Computed values

At the r2SCAN+D3(BJ) level, a neutral S vacancy defect (site 3 of 7) in monoclinic Sn<sub>3</sub>ZrS<sub>7</sub>Se in No. 6 (36-atom cell) shows an average nearest-neighbor outward relaxation at the defect site of 0.137 Å and a largest displacement magnitude among host-lattice atoms of 0.404 Å.
According to MGGAC, rhombohedral SnTlFe<sub>2</sub>O<sub>6</sub> in No. 146 has a DOS near E<sub>F</sub> (about ±0.4 eV) of 0.456 states/eV per atom, a spin polarisation in the vicinity of the Fermi level of -26.12 % and a max. atomic spin moment m<sub>s</sub> of 4.057 μB.
At the PBEsol level, a (11-20) slab of MoBaF<sub>6</sub> (about 11 Å thick (on the ordered crystal's own axes), with H for the outermost F) shows a work function Φ of 4.99 eV.
At the HSE06 level, orthorhombic ZnMg<sub>3</sub>Ba<sub>4</sub>Ge<sub>4</sub> in No. 44 (remark: doubtful: it includes the strain energy of another functional's geometry) shows a ΔH<sub>f</sub> of -0.52 eV per atom.
According to AM05, a neutral Sn vacancy defect (next to 1 Ge, 1 Si and 2 Sn) in monoclinic Sn<sub>3</sub>Ge<sub>2</sub>Si<sub>7</sub> in No. 8 (36-atom cell, from the pure elements) (remark: doubtful: it includes the strain energy of another functional's geometry) has a formation enthalpy of 0.88 eV.
At the PBEsol level, the tetragonal PtCeSi (100) surface in No. 109 (8.1 Å film) shows a DOS near E<sub>F</sub> (about ±0.2 eV) of 2.530 states/eV per atom.
At the LDA level, a neutral S vacancy (site 1 of 3) in TaW3S3Se5 in Pm (24-atom cell) shows a DOS near E<sub>F</sub> (about ±0.4 eV) of 0.204 states/eV per atom.
According to GW (G0W0@r2SCAN), a neutral Mg vacancy in MgIn2GeO6 in R3 (40-atom cell) has a computed maximum gap around the Fermi energy of 2.211 eV.